Computed values

According to HSE, the Lu-Lu pair (LuHf–LuHf) in m-hafnium(IV) oxide (charge -1, spin 1/2, about C1 symmetry, nucleus: O with 2 Hf at 2.00 to 2.12 Å and 1 Lu at 2.15 Å, 2.85 Å from the atom with the most spin) (remark: this charge is never the stable one) has a principal ¹⁷O hyperfine value (smallest in size) of -1.65 MHz, a principal ¹⁷O hyperfine value (middle in size) of -2.00 MHz, a principal ¹⁷O hyperfine value (largest in size) of -20.6 MHz and a core-polarization part of the isotropic ¹⁷O hyperfine coupling of 5.12 MHz.